{"compound": "GaAs", "system": "interstitial Ag, under the most favourable growth conditions for the dopant, Δμ_Ag = 0 eV relative to the elemental phase", "method": "r2SCAN with HSE06 band edges", "remark": "a lower state may be missing; not checked against measurements", "formation energy E_f of the defect with charge +1 for a Fermi level at the top of the valence band [eV]": 1.47, "E_form (E_F at midgap) [eV]": 2.15}
{"compound": "AuAl2", "space_group": "Fm-3m", "system": "interstitial O, at 1 bar O2, assuming no compound formation", "method": "r2SCAN meta-GGA", "remark": "not checked against measurements; beyond the dilute limit, so only a formal value", "base-10 logarithm of the solid solubility of oxygen at 100 °C in atoms per matrix atom": 21.2, "base-10 logarithm of the solid solubility of oxygen at 400 °C in atoms per matrix atom": 10.2, "base-10 logarithm of the solid solubility of oxygen at 800 °C in atoms per matrix atom": 5.1}